{"compound": "Cs2CaBr4", "space_group": "I4/mmm", "method": "r2SCAN+rVV10", "magnetic moment [μB/atom]": 0.00}
{"compound": "KAg3O2 (potassium silver oxide)", "space_group": "Fd-3m", "method": "r²SCAN", "magnetic moment [μB/atom]": 0.00}
{"compound": "NbSeCl", "space_group": "P-3m1", "method": "r2SCAN+D4", "magnetic moment [μB/atom]": 0.00}
{"compound": "Bi2O2Se", "space_group": "I4/mmm", "method": "r2SCAN+D4", "magnetic moment [μB/atom]": 0.00}
{"compound": "CsNaHfSe3 (cesium sodium hafnium selenide)", "space_group": "Cmcm", "method": "r2SCAN+rVV10", "magnetic moment [μB/atom]": 0.00}
{"compound": "NO2Br", "space_group": "Pmmn", "method": "r2SCAN+D4", "magnetic moment [μB/atom]": 0.00}
{"compound": "NaGa(SO4)2", "space_group": "C2/m", "method": "r²SCAN", "magnetic moment [μB/atom]": 0.00}
{"compound": "gamma-TiCu", "space_group": "P4/nmm", "method": "r²SCAN", "magnetic moment [μB/atom]": 0.00}
{"compound": "Pa3Te (protactinium telluride)", "space_group": "Pm-3m", "method": "r²SCAN", "magnetic moment [μB/atom]": 0.00}
{"compound": "AuTh2N2 (gold thorium nitride)", "space_group": "I4/mmm", "method": "r²SCAN", "magnetic moment [μB/atom]": 0.00}
{"compound": "intermetallic Th3RuBe2Al3", "space_group": "P-62m", "method": "r²SCAN", "magnetic moment [μB/atom]": 0.00}
{"compound": "AgSn3SbTe5", "space_group": "R3m", "method": "r²SCAN", "magnetic moment [μB/atom]": 0.00}
{"compound": "LiSr2PdH6", "space_group": "P4/mmm", "method": "r²SCAN", "magnetic moment [μB/atom]": 0.00}
{"compound": "KYI3 (potassium yttrium iodide)", "space_group": "P6322", "method": "r²SCAN", "magnetic moment [μB/atom]": 0.00}
{"compound": "Li2BeO2 (lithium beryllium oxide)", "space_group": "P-3m1", "method": "r2SCAN+rVV10", "magnetic moment [μB/atom]": 0.00}
{"compound": "RbYO2 (rubidium yttrium oxide)", "space_group": "R-3m", "method": "HSE06", "magnetic moment [μB/atom]": 0.00}
{"compound": "Al4P2S3", "space_group": "Cmc21", "method": "HSE06", "magnetic moment [μB/atom]": 0.00}
{"compound": "Li2TiO3 (lithium titanium oxide)", "space_group": "Imm2", "method": "HSE06", "magnetic moment [μB/atom]": 0.00}
{"compound": "NaGaOSe", "space_group": "R3m", "method": "r²SCAN", "magnetic moment [μB/atom]": 0.00}
{"compound": "CdHSBr", "space_group": "P63mc", "method": "HSE06+D3", "magnetic moment [μB/atom]": 0.00}
{"compound": "Cu2GaCrO4 (copper gallium chromium oxide)", "space_group": "P-3m1", "method": "r2SCAN+rVV10", "magnetic moment [μB/atom]": 0.00}
{"compound": "Rb2GeAs2", "space_group": "Ibam", "method": "r2SCAN+rVV10", "magnetic moment [μB/atom]": 0.00}
{"compound": "Cs2BrClF2", "space_group": "Cmmm", "method": "r²SCAN", "magnetic moment [μB/atom]": 0.00}
{"compound": "MgSb2Te4", "space_group": "R-3m", "method": "r²SCAN", "magnetic moment [μB/atom]": 0.00}